Calculated properties

With r2SCAN, we obtain for Zr2CuGa2 in C2/m a L* value of 74, an a* value of 2, a CIELAB yellow-blue coordinate b* of 4 and a CIELAB chroma C* of 4.

Calculations on M-LiTa3O8 with r2SCAN yield an electron effective mass for density of states calculations of 2.3 m_e, a Nc at 300 K of 8.9e+19 cm⁻³, a CB1–CB2 separation of 0.14 eV, an effective hole mass of 2.4 m_e, a hole DOS mass mdh of 3.5 m_e and a valence-band effective DOS at 300 K of 1.6e+20 cm⁻³.

With HSE06, we obtain for Fr3TiF6 in Immm a computed direct gap Eg^dir of 2.67 eV and a computed fundamental gap including spin–orbit effects of 2.63 eV.

Calculations on Sr3Ag2As4 in C2/m with r2SCAN+rVV10 yield a modulus of rigidity (G) of 24.5 GPa, an E of 63.7 GPa, a negative ratio of transverse to axial strain of 0.30, a density ρ of 5.74 g/cm^3, a hydrostatic bulk modulus of 49.6 GPa and a universal elastic anisotropy (AU) of 0.85.

With r2SCAN, we obtain for ScZrCu10 in Pmmm a bare intraband plasma frequency ħω_p of 4.47 eV, a lowest bare plasma energy over all polarisations of 3.65 eV, a lowest plasmon excitation energy of 12.30 eV, a negative of the ratio of the real to the imaginary part of the permittivity at 633 nm of 0.43, an absorptance averaged over the solar spectrum in the opaque limit of 32 % and a visible light transmittance of a 10 nm film of 29 %.

Calculations on CaZn5Al7 in Imm2 with r2SCAN yield a reflectance at 450 nm of 80 %, a reflectance at 550 nm of 81 %, a reflectance at 633 nm of 82 % and a reflectance at 650 nm of 82 %.

Calculations on BiFe2GaO6 in C2/c with r2SCAN+U yield an atomic volume of 13.8 Å^3/atom.

Calculations on Na11Li5Ba14N6 in F-43m with r2SCAN (remark: metallic, and in good metals electrons carry most of the heat) yield a Pugh ratio (K/G) of 2.01, a speed of longitudinal sound waves of 2.43 km/s, a sound velocity vT (shear mode) of 1.33 km/s, an average acoustic velocity of 1.48 km/s, a TD of 129 K and a κph,min of 0.24 W m⁻¹ K⁻¹.

With r2SCAN, we obtain for TaRuRhCu in F-43m a position of the reflectivity dip of 620 nm and a R at the reflectance dip of 50 %.

With r2SCAN shifted to the HSE06 gap, we obtain for SrAg2Ta2O7 in Immm an index of refraction along a at a wavelength of 589 nm of 2.17, a refractive index nb at 589 nm of 2.17 and an index of refraction for c-polarized light (589 nm) of 2.30.

Calculations on PdPt4Sb2 in P4/mmm with r2SCAN yield a N(EF) including spin-orbit coupling of 0.47 per eV per atom.

With r2SCAN, we obtain for PbZrO3 in P4mm an electron effective mass for density of states calculations of 0.35 m_e, a Nc at 300 K of 5.2e+18 cm⁻³, a CB1–CB2 separation of 1.17 eV, an effective hole mass of 0.66 m_e, a hole DOS mass mdh of 1.1 m_e and a valence-band effective DOS at 300 K of 3e+19 cm⁻³.

With r2SCAN, we obtain for La4NS3Cl3 in P6_3mc a bulk modulus K of 60 GPa.

Calculations on Rb2Cu2NiF6 in C2/m with r2SCAN+U yield an electron mass parallel to the b-axis of 0.53 m_e, an effective electron mass at 18° to the a direction of 0.85 m_e and an electron effective mass at 18° from the normal to the ab plane of 0.96 m_e.

Calculations on YHTe in P-6m2 with r2SCAN yield an electron effective mass for density of states calculations of 1.2 m_e, a Nc at 300 K of 3.5e+19 cm⁻³, a CB1–CB2 separation of 0.00 eV, an effective hole mass of 0.24 m_e, a hole DOS mass mdh of 0.30 m_e and a valence-band effective DOS at 300 K of 4e+18 cm⁻³.

Calculations on Tl2MoBr6 in I4/m with r2SCAN+U+rVV10 yield an elastic constant C16 of -2.4 GPa.